{"compound": "hexagonal PRuTi", "space_group": "P-62m", "system": "(10-10) surface, 21.5 Å thick", "method": "MACE-MPA-0 (machine-learned potential)", "surface energy per unit area [J/m2]": 2.09}
{"compound": "tetragonal Ga2PSb", "space_group": "I-42d", "method": "DFT-HSE06", "calculated minimum direct band gap [eV]": 1.567}
{"compound": "cubic AgScZn2", "space_group": "Fm-3m", "method": "OFR2", "density of states within about 0.2 eV of the Fermi energy [states/eV per atom]": 0.374, "Fermi-surface average of vF [10⁵ m/s]": 6.030}
{"compound": "HfGeO4", "space_group": "P-421m", "system": "(100) surface, 11.6 Å film", "method": "rSCAN", "electron affinity χ [eV]": 4.18}